Formula	System	Functional	d(Pb–O_phenolic) [Å]	Bond length from Pb to the ligand's phenolic OH [Å]	d$_{min}$(Pb–OH2) [Å]	Maximum Pb–O(water) bond length [Å]
[Pb(C$_6$H$_5$O$_2$)(H$_2$O)$_2$]⁺(aq)	distorted seesaw, singlet, ligand bound by 1 phenolic O and 1 phenolic OH, protonated at coordinated phenolic O; ligand, in any protonation state: catecholate	B3LYP-D4/C-PCM with no outer waters	2.267	2.602	2.525	2.572